DFT results

CaPd3P in Aea2; r²SCAN; palladium 4d occupation number per atom: 9.3; Pd 4d-band center vs. E_F (occupied states): -3.12 eV; phosphorus 3p occupation number per atom: 3.8; P 3p-band center vs. E_F (occupied states): -4.55 eV
K2AgAl3F12 in R-3m; r²SCAN; fluorine 2p occupation number per atom: 5.7; centroid of the occupied F 2p PDOS (E_VBM = 0): -4.45 eV
TaWNi6 in Pmm2; r²SCAN; tantalum 5d occupation number per atom: 4.1; Ta 5d-band center vs. E_F (occupied states): -3.44 eV; tungsten 5d occupation number per atom: 5.1; W 5d-band center vs. E_F (occupied states): -3.52 eV; nickel 3d occupation number per atom: 8.8; Ni 3d-band center vs. E_F (occupied states): -2.35 eV
LaY2ScSe4 in P2/m; r²SCAN; lanthanum 5d occupation number per atom: 2.3; lanthanum 4f occupation number per atom: 0.2; La 4f-band center vs. E_F (occupied states): -2.38 eV; yttrium 4d occupation number per atom: 2.1; scandium 3d occupation number per atom: 1.9; Sc 3d-band center vs. E_F (occupied states): -2.68 eV